Computed values

Task: estimate the r²SCAN result for cubic O6 Ra2 Sn1 Yb1 (Fm$\bar{3}$m).
Answer: magnitude of the spin contribution to the ytterbium magnetic moment in the presence of SOC 1.01 μ_B